crystal; space group; system; method; lowest optical phonon frequency at Γ (imaginary shown as negative) [cm-1]
Pb2AlTaO6; Fm-3m; P = 4.5 GPa; SevenNet-0 (machine-learned potential); -33.66